According to DFT-r2SCAN, a S_Cl center in monoclinic SrH4O2Cl2 in C2/c (on 1 of 8 sublattice sites) (remark: doubtful: it includes the strain energy of another functional's geometry) has a substitution energy of 3.2 eV. According to DFT-HSE06, cubic RbK2IrH6 in Fm-3m has a calculated widest gap near the Fermi level of 4.692 eV and a calculated gap between filled and empty levels of 4.692 eV. At the vdW-DF-C09 level, orthorhombic CdZn4Se3Te2 in Imm2 (remark: doubtful) shows a hole mass (harmonic mean over directions) of 0.213 m_e. According to DFT-PBEsol, orthorhombic Ba2Sr2TiCoO8 in Amm2 has a formation energy of -2.6 eV/atom. At the MS-B86bl level, a Hf_Sc[0] center in tetragonal ScHf4In5 in P4/mmm (40-atom cell, chemical potentials of the pure elements) (remark: doubtful: it includes the strain energy of another functional's geometry) shows a formation energy of 0.6 eV. At the r2SCAN+D3(BJ) level, the (10-11) surface of MgHfO3 in R-3 (8.7 Å film) shows an ionization potential of 6.6 eV. According to DFT-r2SCAN, a V_Ag[0] center (site 1 of 4) in tetragonal Ag9In2Bi in P4/mmm (24-atom cell, chemical potentials of the pure elements) has a formation energy of 0.5 eV. At the PBEsol+DMFT level, the (1 0 0) surface plane of tetragonal Tb2Pd2In in P4/mbm (film 3.8 angstroms in thickness) shows a largest lasting moment of a d shell in the paramagnet of 0.000 μB, a largest instantaneous moment of a d shell of 0.765 μB and a mass enhancement of the quasiparticles of 1.005. At the DFT-HSE06 level, orthorhombic V4HfTiO10 in Amm2 shows a calculated widest gap near the Fermi level of 2.145 eV, a calculated gap between filled and empty levels of 2.145 eV and a largest spin moment on one atom of 1.645 μB. According to DFT-PBEsol, the (0 1 0) surface plane of monoclinic ordered Hg0.5Zn0.5S in Cm (film 9.8 angstroms in thickness) has an electron affinity of 4.5 eV. According to PBEsol+DMFT, Sr3Cu2Fe2As4 in P-3m1 has a largest lasting moment of a d shell in the paramagnet of 2.594 μB and a largest instantaneous moment of a d shell of 2.797 μB. At the DFT-HSE06 level, the (10-10) surface plane of hexagonal Y2Ni3Cu in P63/mmc (film 13.2 angstroms in thickness) shows a work function of 3.0 eV. According to DFT-HSE06, a V_Pt[0] center in trigonal Pt2Al3 in P-3m1 (45-site supercell) has a density of states within about 0.4 eV of the Fermi level of 0.169 states/eV per atom. At the DFT (LDA) level, a Re_Nb center in fergusonite LaNbO4 in C2/c (on 1 of 4 sublattice sites) shows a net spin moment of the cell of 2.001 μB and a largest spin moment on one atom of 1.333 μB. According to DFT-HSE06, the (0 0 1) surface plane of tetragonal ZnAs2 in P43212 (film 4.8 angstroms in thickness) has an electron affinity of 3.3 eV. According to SG4, the (1 0 0) surface plane of orthorhombic UBC in Cmcm (film 7.2 angstroms in thickness) has a density of states within about 0.2 eV of the Fermi level of 1.439 states/eV per atom.